Computed values

We ran GGA-PBEsol on ordered BeHg0.5Zn0.5Se2 (Cm, No. 8) (applied [100]–[010] shear of +3.6%) (remark: doubtful) and found that its static relative permittivity is 11.9.

When Rb4H4TeS3 (Cm, No. 8) is calculated with r2SCAN meta-GGA, the static relative permittivity is 6.8.

When K2TlTaSe4 (I-42m, No. 121) is calculated with GGA-PBEsol, the static relative permittivity is 12.7.

When cubic GaN ((110) biaxial strain, ε = +2.4%) is calculated with PBEsol+D3(BJ), the static relative permittivity is 10.9. When unstrained GaN (zincblende, F-43m) is measured, the static permittivity is 9.3.

We ran r2SCAN meta-GGA on Cs2CaCd2Te4 (C2/m) and found that its static relative permittivity is 10.6.

We ran GGA-PBEsol on NaCaLaBr6 (P3, No. 143) and found that its static relative permittivity is 11.5.

When Sr2GaO3H (I4mm) is calculated with GGA-PBEsol, the static relative permittivity is 15.4.

When KCd2InSe2S2 (Fmm2, No. 42) is calculated with r2SCAN meta-GGA, the static relative permittivity is 9.4.

When Cs2KYNb2O8 (P3m1, No. 156) is calculated with GGA-PBEsol, the static relative permittivity is 12.6.

When RaPbSeO6 (P312) (on the lattice of RaPbTeO6) is calculated with r2SCAN meta-GGA, the static relative permittivity is 14.5.

When Li2ZnIn2Se4S (Cm, No. 8) is calculated with r2SCAN meta-GGA, the static relative permittivity is 8.8.

When BaSnF6 (R-3m, No. 166) (+2% strain along [11-20], no Poisson relaxation) is calculated with r2SCAN meta-GGA, the static relative permittivity is 9.2.